[r2SCAN ΔSCF on r2SCAN+rVV10 geometries] bare amorphous InGaZnO4 substrate, O atom (bonded to 2 H, and to Zn of the surface; donating an H bond to O) of intact adsorbed H2O, surface concentration Γ = 0.86 nm⁻² (remark: its lab check passed, but had no case like this; one small patch, and a learned potential made the glass; at best metastable, as a reacted form is lower): O 1s XPS peak position on a binding-energy scale zeroed at the adsorbate-free surface's vacuum level and calibrated with one measured line = 539.60 eV, O 1s BE shift from the substrate signal = 3.56 eV, initial-state O 1s chemical shift referenced to the substrate signal = 1.64 eV, screening component of the substrate-referenced oxygen 1s binding-energy shift = 1.92 eV
[PBEsol ΔSCF on r2SCAN+rVV10 geometries] hydroxylated α-Al2O3(0001), with 15.3 bridging OH per nm², surface O atom (bonded to H and 2 Al, and to O of the adsorbate; donating 2 H bonds to O; level with the adsorbate-free surface's top heavy atom) beside adsorbed atomic O, coverage 0.73 per nm²: O 1s XPS peak position on a binding-energy scale zeroed at the adsorbate-free surface's vacuum level and calibrated with one measured line = 538.11 eV, O 1s BE shift from the substrate signal = 3.77 eV
[r2SCAN ΔSCF on r2SCAN+rVV10 geometries] dried amorphous SiO2, with strained, exposed Si and 1.4 free OH per nm², surface O atom (bonded to Si, and to Al of the adsorbate; 1.8 Å below the adsorbate-free surface's top heavy atom) beside reacted AlMe2(OiPr) (inserted into a surface Si-O bond), coverage 0.69 per nm² (remark: its lab check passed, but had no case like this; one small patch, and a learned potential made the glass; the surface is metastable, as it has a lower form; other products may be lower): O 1s XPS peak position on a binding-energy scale zeroed at the adsorbate-free surface's vacuum level and calibrated with one measured line = 536.69 eV, O 1s BE shift from the substrate signal = -1.48 eV, initial-state O 1s chemical shift referenced to the substrate signal = -1.16 eV, screening component of the substrate-referenced oxygen 1s binding-energy shift = -0.32 eV
[r2SCAN ΔSCF on r2SCAN+rVV10 geometries] adsorbate-free W (110) facet, O atom (bonded to C, and to 2 W of the surface) of intact adsorbed MeCHO, surface concentration Γ = 0.88 nm⁻² (remark: its lab check passed, but had no case like this): BE(O 1s) relative to the Fermi edge with single-line experimental calibration = 531.44 eV
[r2SCAN ΔSCF on r2SCAN+rVV10 geometries] OH-terminated Si(111) (one OH per surface Si atom), surface O atom (bonded to H and Si; level with the surface's top heavy atom; one of 9 alike) (remark: an idealized termination): O 1s photoelectron peak position on a vacuum-referenced binding-energy scale calibrated with one experimental line = 536.43 eV
[PBEsol ΔSCF on HSE06 geometries] SiO2 on strain-relaxed Si0.25Ge0.75(001), mean line of the regular O atoms inside the amorphous SiO2 in a stack (remark: one small model of the interface; the alloy is an ordered stand-in): EB(O 1s) vs. Si0.25Ge0.75 VBM, calibrated on one measured line = 533.29 eV
[PBEsol ΔSCF on r2SCAN+rVV10 geometries] gaseous 2,2,6,6-tetramethyl-3,5-heptanedione (enol) (Hthd), O atom (bonded to H and C; donating an H bond to O), isolated molecule: O 1s photoelectron peak position on a vacuum-referenced binding-energy scale calibrated with one experimental line = 538.34 eV, O 1s chemical shift referenced to the oxygen atom bonded to 2 H in the free H2O molecule = -1.56 eV
[r2SCAN ΔSCF on r2SCAN+rVV10 geometries] hydroxyl-terminated wurtzite ZnO(0001) with bridging OH at a surface density of 5.6 nm⁻², surface O atom (bonded to H and 2 Zn; accepting an H bond from O, donating an H bond to O; 0.2 Å above the adsorbate-free surface's top heavy atom; one of 2 alike) beside intact adsorbed EtOH, surface concentration Γ = 0.92 nm⁻² (remark: the slab has an unscreened polarization field; the slab's own field lowers the top's lines by roughly 0.2 eV against the substrate's; at best metastable, as a reacted form is lower; a bond of the surface opens): O 1s XPS peak position on a binding-energy scale zeroed at the adsorbate-free surface's vacuum level and calibrated with one measured line = 533.96 eV, O 1s BE shift from the substrate signal = 0.68 eV, initial-state O 1s chemical shift referenced to the substrate signal = -0.25 eV